DFT results

Compound, System, Functional, Remark, Result
bcc Nb(110)/tetragonal InGaP2(100) [zincblende (110)], -, r²SCAN+rVV10, this method failed a lab check: work of separation, work of separation 2.86 J/m²
boron replacing silicon at the interface between NiSi(212) and Si(001), areal density 1.69 × 10¹⁴ cm⁻², hybrid DFT (HSE06), an idealized interface; the same calculation in r2SCAN failed its lab check, shift of the electron barrier (doped less clean) 0.20 eV
cubic AlAs(110)/trigonal BaZnO2(01-12) heterojunction, -, r²SCAN+rVV10 with HSE06 band edges, -, valence offset (film less substrate) 1.50 eV; conduction offset (film less substrate) -0.51 eV
R-3c LaAlO3(10-14) on P31c Si3N4(10-10), -, r²SCAN+rVV10, -, work of separation 3.74 J/m²; shortest distance across 1.66 Å; interface dipole -3.01 eV
RuO2(101)–Ni(001) interface, -, r²SCAN+rVV10, -, work of separation 2.97 J/m²; work of adhesion (at most twice the metal's surface energy) 2.97 J/m²; contact angle 89 degrees; spacing 1.40 Å
cubic InAs(110)/rhombohedral RbTmS2(10-14), -, r²SCAN+rVV10, -, work of separation 0.50 J/m²; shortest distance across 2.66 Å; interface dipole 1.14 eV
Si-ended RuSi(111)–Ba(110) interface, -, r²SCAN+rVV10, -, work of separation 2.19 J/m²; work of adhesion (at most twice the metal's surface energy) 0.80 J/m²; contact angle 0 degrees; spacing 2.11 Å
trigonal BaMg2Sb2(0001)/hexagonal WS2(0001) heterojunction, -, r²SCAN+rVV10 with HSE06 band edges, -, valence offset (film less substrate) 1.16 eV; conduction offset (film less substrate) 0.82 eV